First-principles data

crystal & symmetry & case & functional & remark & formation energy [eV] \\
\hline
Ba6IrPtAu2 & R3 & neutral Pt interstitial, 30-atom cell, from the pure elements & r2SCAN+D3(BJ)-ATM+SOC & doubtful: it includes the strain energy of another functional's geometry & -1.06 \\
triclinic Cl$_2$Li & P$\bar{1}$ & V$_{Cl}^{×}$ defect (1-fold site), Li-rich environment, 24 atoms per supercell & GGA-PBEsol & - & -0.77 \\